Computed values

Within r2SCAN, an O atom (neighbours Ga at 1.84 Å (which has 4 O), Ga at 1.87 Å (5 O), In at 2.09 Å (5 O); 2.75 Å from the defect) at an O vacancy holding one H (charge +1; as H on metal; the missing O was bonded to 1 In, 1 Ga and 1 Zn; nearest metals Ga at 2.0 Å, In at 2.3 Å, Zn at 2.5 Å, Ga at 2.8 Å and Ga at 3.2 Å) in a-InGaZnO4 (remark: such values missed their lab check; a learned potential made the glass) is found to have a quadrupole coupling C_Q of ¹⁷O of 5.98 MHz and a field-gradient asymmetry η of 0.32.